transition state for formation of MoO2(SiH3)Cl and HCl from MoO2Cl2 and SiH4 by homogeneous vapor-phase silylation, on the singlet surface by ωB97X-D3(BJ) => Mo-Cl distance (breaking bond) 2.59 Å, Mo-Cl Mayer bond order (breaking bond) 0.52, H-Si distance (breaking bond) 1.95 Å, H-Si Mayer bond order (breaking bond) 0.20, Mo-Si distance (forming bond) 2.68 Å, Mo-Si Mayer bond order (forming bond) 0.70
exchange reaction MoO2Br2(g) + SiCl4(g) → MoO2BrCl(g) + SiBrCl3(g) by ωB97X-D3(BJ) => Mo-Cl distance (new bond in the first product) 2.24 Å, Mo-Cl Mayer bond order (new bond in the first product) 1.00, Hirshfeld charge on the Mo in the first product 0.86 e, Si-Br distance (new bond in the second product) 2.18 Å, Si-Br Mayer bond order (new bond in the second product) 1.25, Hirshfeld charge on the Si in the second product 0.32 e
gaseous MoCl2(CO), name: carbonyldichloromolybdenum by ωB97X-D3(BJ) (remark: a ground state's spin is unsure) => Mo-Cl distance (center to ligand) 2.303 Å, Mo-C distance 2.045 Å, smallest C-Mo-Cl angle 108 degrees, largest C-Mo-Cl angle 110 degrees, Cl-Mo-Cl angle 142 degrees
ligand-exchange intermediate for MoOCl3(g) + BH3(g) → MoH(O)Cl2(g) + BH2Cl(g), doublet, with both the old and the new bonds by ωB97X-D3(BJ) => Mo-Cl distance (bond that the reaction breaks) 2.39 Å, Mo-Cl Mayer bond order (bond that the reaction breaks) 0.65, B-H distance (bond that the reaction breaks) 1.31 Å, B-H Mayer bond order (bond that the reaction breaks) 0.55, Mo-H distance (bond that the reaction forms) 1.85 Å, Mo-H Mayer bond order (bond that the reaction forms) 0.40
gaseous MoCl5Br by PBE0-D3(BJ) => Mo-Cl distance (centre to ligand) 2.280 Å, Mo-Br distance (centre to ligand) 2.432 Å, intrinsic atomic orbital charge on the central Mo 1.23 e, Bader charge on the central Mo 2.28 e
exchange reaction MoOCl4(g) + SiH2Cl2(g) → MoH(O)Cl3(g) + SiHCl3(g) by ωB97X-D3(BJ) => Mo-Cl distance (reacting bond in the first reactant) 2.27 Å, Mo-Cl Mayer bond order (reacting bond in the first reactant) 1.09, Hirshfeld charge on the Mo in the first reactant 0.82 e, Si-H distance (reacting bond in the second reactant) 1.47 Å, Si-H Mayer bond order (reacting bond in the second reactant) 0.94, Hirshfeld charge on the Si in the second reactant 0.35 e
the reactant complex of the gas-phase insertion MoOCl4 + SiH2 → MoO(SiH2Cl)Cl3, singlet by ωB97X-D3(BJ) => Mo-Cl distance (bond that the reaction breaks) 2.44 Å, Mo-Cl Mayer bond order (bond that the reaction breaks) 0.68, Mo-Si distance (bond that the reaction forms) 3.15 Å, Mo-Si Mayer bond order (bond that the reaction forms) 0.28, Si-Cl distance (bond that the reaction forms) 2.30 Å, Si-Cl Mayer bond order (bond that the reaction forms) 0.61
the transition state of the gas-phase ligand exchange MoOCl3 + SiH2I2 → MoOCl2I + SiH2ClI, doublet path by ωB97X-D3(BJ) => Mo-Cl distance (breaking bond) 2.45 Å, Mo-Cl Mayer bond order (breaking bond) 0.61, Si-I distance (breaking bond) 2.74 Å, Si-I Mayer bond order (breaking bond) 0.61, Mo-I distance (forming bond) 2.68 Å, Mo-I Mayer bond order (forming bond) 0.82
MoO2Cl + HCl abstraction channel of the gas-phase H + MoO2Cl2 reaction by ωB97X-D3(BJ) => Mo-Cl distance (reacting bond in the first reactant) 2.24 Å, Mo-Cl Mayer bond order (reacting bond in the first reactant) 1.00, Hirshfeld charge on the Mo in the first reactant 0.89 e
the gas-phase insertion MoCl5 + SiCl2 → Mo(SiCl3)Cl4 by ωB97X-D3(BJ) => Mo-Cl distance (reacting bond in the first reactant) 2.28 Å, Mo-Cl Mayer bond order (reacting bond in the first reactant) 1.13, Hirshfeld charge on the Mo in the first reactant 0.65 e
ligand-exchange intermediate for MoCl4(g) + Al(CH3)3(g) → Mo(CH3)Cl3(g) + Al(CH3)2Cl(g), spin multiplicity 3, containing both old and new bonds by ωB97X-V => Mo-Cl distance (bond that the reaction breaks) 2.64 Å, Mo-Cl Mayer bond order (bond that the reaction breaks) 0.48, Al-C distance (bond that the reaction breaks) 2.12 Å, Al-C Mayer bond order (bond that the reaction breaks) 0.51, Mo-C distance (bond that the reaction forms) 2.28 Å, Mo-C Mayer bond order (bond that the reaction forms) 0.70
abstraction reaction MoOCl3 + CH3 → MoOCl2 + CH3Cl in the gas phase by ωB97X-D3(BJ) => Mo-Cl distance (reacting bond in the first reactant) 2.24 Å, Mo-Cl Mayer bond order (reacting bond in the first reactant) 1.09, Hirshfeld charge on the Mo in the first reactant 0.76 e